DFT results

compound & space group & case & method & calculated bandgap energy [eV] & experimental value \\
\hline
ScAg5 & P4/mmm & - & DFT-PBEsol & 0.00 & - \\
BN & F-43m & - & DD-RSH-CAM & 6.76 & band gap 6.1 eV (cubic, single crystal, indirect, absorption onset, reflectance and transmittance) \\
monoclinic ordered MoS$_{1.75}$Se$_{0.25}$ & Cm & - & HSE06+D3(BJ) & 1.20 & - \\
hexagonal Ti$_{4}$GaC$_{2}$S & P$\bar{6}$m2 & - & DFT-HSE06 & 0.00 & - \\
monoclinic ordered MoSi$_{0.5}$Ge$_{1.5}$ & C2 & - & DFT-HSE06 & 0.00 & - \\
beta-BaHfP$_{2}$O$_{8}$ & - & +1.5% (0001) biaxial strain, out-of-plane dimension fixed & AM05 & 4.31 & - \\
15R-ZnS & R3m & +0.8% biaxial strain in the (0001) plane & DFT-HSE06 & 3.42 & unstrained ZnS (phase not stated): band gap 3.68 eV (300 K) \\
In3Ga2As5 & R3m & - & DFT-HSE06 & 0.41 & - \\